Compound	Symmetry	System	Theory	Result
antiperovskite Sr3PbO	-	(110)-plane biaxial strain: -2%	HISS+SOC	energy relative to the unstrained structure 9.134 meV per atom; ⟨σ∥⟩ (tension positive) -2.772 GPa
S5 Se1 Sr6	C2/m	(001)-plane biaxial strain: +2.25%	HSE	theoretical minimum direct band gap 3.776 eV; energy relative to the unstrained structure 7.956 meV per atom; ⟨σ∥⟩ (tension positive) 1.969 GPa